TASK predicts that V_O near the a-Al₂O₃/bixbyite-In₂O₃(001) interface (1.1 Å into the amorphous Al2O3 from interface 2, at a site bonded to 3 Al + 1 In) (remark: one site in one model; one charge is only metastable; a nearby site is lower; a lower state of another sort isn't counted; not converged with the cell's size; a lower structure may be missing; the same calculation in HSE06 missed its lab check) has a +2/0 thermodynamic transition level with respect to the VBM of bixbyite In₂O₃ of 3.25 eV.